{"compound": "Cr₂Co₃Ni₃S₈", "space_group": "No. 22", "method": "PET-OMat-S (machine-learned potential)", "transverse wave speed c_T in a polycrystalline solid [km s⁻¹]": 2.435, "θ_D from the mean sound velocity [K]": 313.2}